Computed values

a-InGaO (In:Ga = 1:5), Ga atom (bonded to 5 O; 3.45 Å from the defect) at interstitial H (charge -1; as H on metal; nearest metals Ga at 1.5 Å, Ga at 2.6 Å, Ga at 2.7 Å, In at 2.8 Å and Ga at 3.1 Å) by r²SCAN (remark: not checked against measurements; a learned potential made the glass; usually not the lowest form at this charge; includes a lasting rearrangement of the glass; without the cell's charged background, about 0.2 eV higher per unit of positive charge; with the core hole its sign may differ) -> Ga 1s binding energy shift without final-state effects, relative to the Ga average in the defect-free film -0.62 eV, ΔE<sub>B</sub>(Ga 1s, initial state) with respect to the same site in the defect-free cell -0.11 eV